Computed values

compound; space group; system; functional; remark; [E(slab + n N) − E(slab) − (n/2) E(N₂)]/n without ZPE [eV]
copper dialuminide; I4/mcm; unsupported 1.12-nm-thick nanosheet with (101) faces, made, 18 atomic layers thick, terminated on each side by Al 0.34 Å above the next Cu plane before relaxation, ordered top-side N adsorption at 4.3×10¹⁴ atoms/cm²; r²SCAN; "not checked against measurements; partly reconstructed from the ideal cut; for the clean film: partly reconstructed from the ideal cut"; -0.87